{"formula": "a-In–Ga–Zn–O with cation ratio In:Ga:Zn = 2:3:1", "case": "12 Zn atoms, defect-free, quenched sample 7", "xc": "LAK on r2SCAN geometries", "remark": "such values missed their lab check; a learned potential made the glass", "avg. ⁶⁷Zn QCC magnitude (C_Q, all sites) [MHz]": 19.5, "mean absolute value of C_Q (e²qQ/h) for ⁶⁷Zn in the 7 ZnO4 polyhedra [MHz]": 18.3, "mean absolute value of C_Q (e²qQ/h) for ⁶⁷Zn in the 5 ZnO5 polyhedra [MHz]": 21.1}
{"formula": "amorphous In-Ga-Zn oxide (In:Ga:Zn = 2:1:2)", "case": "28 Zn atoms, defect-free, quenched sample 5", "xc": "LAK on r2SCAN geometries", "remark": "such values missed their lab check; a learned potential made the glass", "avg. ⁶⁷Zn QCC magnitude (C_Q, all sites) [MHz]": 21.2, "mean absolute value of C_Q (e²qQ/h) for ⁶⁷Zn in the 23 ZnO4 polyhedra [MHz]": 22.6, "mean absolute value of C_Q (e²qQ/h) for ⁶⁷Zn in the 5 ZnO5 polyhedra [MHz]": 14.5}